First-principles data

## Y₆AsP₃S₂ (C2/m, No. 12)
r2SCAN meta-GGA results
spectral width of the hyperbolic regime: 0.00 eV
mean ε2 over 800–2500 nm (interband only, no Drude term): 0.91

## Ti₅HfC₃ (C2/m, No. 12)
r2SCAN meta-GGA results
44 component of the elastic stiffness tensor in Voigt notation: 92.6 GPa
55 component of the elastic stiffness tensor in Voigt notation: 133 GPa
66 component of the elastic stiffness tensor in Voigt notation: 93.3 GPa
15 component of the elastic stiffness tensor in Voigt notation: -3.2 GPa
25 component of the elastic stiffness tensor in Voigt notation: 12.6 GPa
35 component of the elastic stiffness tensor in Voigt notation: 5.1 GPa

## Sb₂O₂Se (I4/mmm, No. 139)
r2SCAN meta-GGA results
splitting of the top two valence bands: 0.43 eV

## Rh3Zn2Al (Cmmm)
r2SCAN meta-GGA results
electric field gradient (EFG) V_zz at aluminum nuclei: 0.06 ×10²¹ V/m²
EFG asymmetry (Al): 0.79
modulus of the aluminum nuclear quadrupole coupling e²Qq/h: 0.228 MHz
Al NQR frequency ν_NQR (highest line): 0.063 MHz

## Fe₂NaF₆ (P4₂nm, No. 102)
r²SCAN+U results
B/G: 2.76
v_l: 5.68 km s⁻¹
transverse sound velocity: 2.81 km s⁻¹
average sound velocity: 3.15 km s⁻¹
Debye temperature θ_D: 405 K
κ_L,min: 1.2 W/(m·K)

## Ba2Ag5CmS6 (C2/m)
r2SCAN meta-GGA results
distance between the nearest silver and sulfur atoms: 2.40 angstrom
closest curium–sulfur separation: 2.82 angstrom
distance between the nearest barium and sulfur atoms: 3.17 angstrom

## Ga₂RuNi (P4/mmm, No. 123)
r2SCAN meta-GGA results
volume per atom: 12.8 Å^3/atom

## ZnAu₆Cr (P4/mmm, No. 123)
r2SCAN meta-GGA results
Cr 3d contribution to N(E_F) in states per eV per Cr atom: 0.40
Au 5d contribution to N(E_F) in states per eV per Au atom: 0.10
Zn 3d contribution to N(E_F) in states per eV per Zn atom: 0.003

## CdHg₂Ti (P4/mmm, No. 123)
r2SCAN meta-GGA results
ω_p: 5.39 eV
Fermi-surface rms average of v_F: 6.50 ×10⁵ m/s
product of resistivity and mean free path: 12.5 ×10⁻¹⁶ Ω m²
min. plasma freq.: 5.17 eV
ħω_p (max): 5.81 eV
product of resistivity and electron mean free path along the most favourable axis: 10.9 ×10⁻¹⁶ Ω m²

## Al₉Mn₂Ba (P6/mmm, No. 191)
r2SCAN meta-GGA results
bulk resistivity times mean free path along the axis where the product is largest: 28.8 ×10⁻¹⁶ Ω m²
spin polarization of the current: -14 %

## BaCaCo2F8 (P-1)
r²SCAN+U results
shear modulus G: 25.8 GPa
elastic modulus (E): 67.5 GPa
Poisson's ratio ν: 0.31
density ρ: 4.20 g/cm3
bulk modulus B: 57.9 GPa
A^U: 0.85

## InMn₂O₅ (Pbam, No. 55)
r²SCAN+U results
first-order pressure coefficient of the electronic gap: 9.2 meV/GPa
calculated dE_g/d ln V: -1.30 eV
calculated hydrostatic deformation potential of the lowest direct gap (dE/d ln V): -1.36 eV
relative change in magnetic moment per unit volumetric strain, (dM/M)/(dV/V): 0.33
bulk modulus B: 142 GPa

## SeF (P1, No. 1)
r²SCAN+rVV10 results
splitting of the top two valence bands: 0.41 eV

## Ga₅InBa₅ (P-6m2, No. 187)
r2SCAN meta-GGA results
DOS at E_F: 0.51 per eV per atom

## Ni₂LaBaAs₂ (P-3m1, No. 164)
r2SCAN meta-GGA results
450 nm reflectance: 31 %
550 nm reflectance: 34 %
633 nm reflectance: 40 %
650 nm reflectance: 41 %

## Al₂Cu₅Mg (P4/mmm, No. 123)
r2SCAN meta-GGA results
imaginary dielectric function ε_2 (interband only) at 3 eV: 16
imaginary dielectric function ε_2 (interband only) at 5 eV: 5.9